Calculated properties

Formula; Space group; Method; Result
ZrNi2P2; I4/mmm; r2SCAN; "width of the hyperbolic range of photon energy 0.00 eV; chroma C* 3; lightness L* 77; redness a* 0.00; yellowness b* 3; least plasma energy over polarisations 3.94 eV"
Sc2ZrAs; I-4; r2SCAN; root-mean-square Fermi velocity 1.50 10⁵ m/s
LiGa2Al; P4/mmm; r2SCAN; volume 15.7 Å³/atom
Na4CdAs2; R-3m; r2SCAN; electronic permittivity 5.85